Q: What does rev-vdW-DF2 give for an ordered monolayer of the carboxylic acid C9H18O2 (R-COOH → RCOO* + H*, R = octyl, H* on a surface anion) on bare GaN(10-10) (2.43 molecules per nm², 2 per cell) (remark: this kind of calculation missed its lab check)?
A: The adlayer thickness from the outermost atom of the uncoated surface to that of the adsorbates, disregarding hydrogen is 6.4 Å.

Q: What does ωB97M-V/C-PCM//B3LYP-D4 give for the breaking of the Si-N bond of the SiN_x model cluster Si(OH)F₂-NHSiH₃ by the H₃PO₄/H₃O⁺ pair in water (associative mechanism, 3 additional explicit waters, preformed etchant complex at 1 mol/L) (remark: this method missed its lab check; ωB97M-V's Si-N barriers are far below those from measured etch rates)?
A: The Gibbs free energy barrier at 25 °C (largest rise from the reactants or any preceding minimum) is 65.4 kJ mol⁻¹ and the log10(k_Eyring/s⁻¹) per bond at 25 °C with 1 mol/L pre-associated etchant is 1.3.

Q: What does RPBE//r2SCAN+rVV10 give for the ligand transfer F* + AlCl(CH3)2 → Cl* + AlF(CH3)2, which hands Cl to a top Ga atom (originally bonded to 3 F and 2 O) on fluorine-passivated β-Ga₂O₃(010) with 11.6 fluorine atoms per nm² (surface area of 1.37 nm² per cell) (remark: not checked against measurements; the ligand ends on another atom; the surface is metastable, as it has a lower form)?
A: The ΔE from the most strongly bound state found to the isolated products is 1.04 eV.

Task: estimate the DD-PBE0 on HSE06 geometries result for a vanadium dopant on an aluminum site in AlN (charge +1, spin 1/2, about Cs symmetry, nucleus: Al with 4 N at 1.87 to 1.92 Å, 3.15 Å from the atom with the most spin, mean of 2 alike) (remark: sensitive to the k-mesh).
Answer: ²⁷Al quadrupolar coupling constant 3.68 MHz and site spin magnetisation (Voronoi-cell integration) 0.004 electrons

Q: What does DD-PBE0 on r2SCAN geometries give for interstitial Ag in amorphous Zn₂SiO₄ (EF − E_VBM = Eg/2) (remark: not checked against measurements; a learned potential made the glass)?
A: The ground-state charge state is 1 e.

Task: estimate the DD-r2SCAN result for the fluorine-calcium pair (FO–CaLa) in rhombohedral AlLaO₃ in R-3c, #167 (ground-state configuration in each charge state) (remark: rough, as the host's stress is far from linear; depends on the cell's size; not checked against measurements).
Answer: ∂(ε(+1/0) − E_VBM)/∂P -5 meV/GPa and ∂(E_CBM − ε(+1/0))/∂P -4 meV/GPa

Task: estimate the one-shot HSE06 on r2SCAN+rVV10 orbitals and geometries result for a free-standing (001) film of 6 cation layers cut from monoclinic (P21/c) ZrO2 (2×1 cell, bare, doped with 1 La for Zr and 1 interstitial H per 54 Å² cell, dopants in the outermost cation layer) (remark: not checked against measurements).
Answer: E_sol vs. La₂O₃ (hexagonal, consumed), H₂O (consumed) and ZrO₂ (monoclinic, released) -1.801 eV per La

Task: estimate the r2SCAN+rVV10 result for the etch step (*Si)2(*SiBr)SiBr + HF(g) → (*Si)2SiBrF + *SiHBr (HF breaking the Si-Si dimer bond) on Br-terminated Si(100)-(2×1) (one Br per dimer atom) (simulation cell of 1.18 nm²).
Answer: zero-point energy correction to the barrier relative to the adsorbed reactant -0.12 eV, ΔZPE (separated reactants → TS) -0.07 eV, zero-point contribution to the adsorption energy of the reactant 0.05 eV and zero-point energy correction to the reaction energy relative to the separated reactants 0.03 eV